First-principles data

Formula; Case; Functional; Remark; ¹¹⁵In quadrupolar coupling constant C_Q [MHz]
amorphous InGaZnO4 with a low mass density of 5.24 g cm⁻³; In atom (bonded to 5 O at 2.04 to 2.38 Å), defect-free, quenched sample 8; LAK on r²SCAN geometries; "such values missed their lab check, which had only other elements; a learned potential made the glass"; -159